Ti2SiGe in Pmmm | PET-OMAD-S (machine-learned potential) | bulk modulus K: 128 GPa
orthorhombic BiMoN3 in Cmcm, -2% (001) biaxial strain | PET-OMat-S (machine-learned potential) | frequency of the lowest Γ-point optical mode (negative values denote imaginary frequencies): 59.46 1/cm
ZrGe3Si2N8 in R-3m | MS0 | heat of formation: -0.39 eV per atom
tetragonal AgCuHgGeS4 in I-4 | r²SCAN | density: 5.551 g/cm3 | mean nearest-neighbour distance: 2.332 Å | lattice constant a: 5.633 Å | length of lattice vector c: 10.80 Å | mean Ge-site bond distance (CN = 4): 2.249 Å
tetragonal Sc2RuCo in P4/mmm | PBEsol | ρ(300 K): 5.7 μΩ·cm
tetragonal CsCuC2 in P42/mmc, [110] axis strained uniaxially by +0.75% | PBEsol | ε(0): 7.3
BaPdSiGe2 in Fmm2 | SevenNet-0 (machine-learned potential) | atomic volume: 21.5 Å^3/atom
rhombohedral K2TlAsCl6 in R3 | r²SCAN+D4 | heat of formation: -1.48 eV per atom
cubic RhAsSe in P213, at p = 10 GPa | PBEsol+DMFT | calculated energy gap: 1.31 eV
orthorhombic IrRh2Zn in Cmmm | PBEsol | average DOS within approximately ±0.2 eV of the Fermi level: 0.863 states/eV per atom | average Fermi velocity: 4.415 10⁵ m/s | Hill shear modulus: 123.2 GPa | Young's modulus (Voigt–Reuss–Hill average): 320.6 GPa | Poisson's ratio (Hill): 0.301 | polycrystalline longitudinal sound velocity: 5.525 km/s
orthorhombic PtPd2 in Cmcm, -4.5% uniaxial deformation along [001], cell otherwise fixed | PBEsol (remark: without LO-TO splitting) | highest phonon wavenumber at q = 0 (without LO–TO splitting): 252 1/cm
rhombohedral Ga5Al2As4Sb3 in R3m | HSE06 (remark: doubtful: the gap is so narrow that the bands may be inverted) | direction-averaged hole mass mh (harmonic mean): 0.146 m_0